Calculated properties

compound	symmetry	case	functional	nuclear quadrupole coupling constant (NQCC) of gallium-69 [MHz]	spin density integrated over the atom's Voronoi cell [electrons]
wurtzite GaN	P63mc	B on Ga's site next to Mn on Ga's site, charge -1, spin 5/2, about C1 symmetry, nucleus: Ga with 4 N at 1.91 to 1.96 Å, 3.2 Å from the atom with the most spin	PBEsol on HSE06 geometries	-8.54	0.009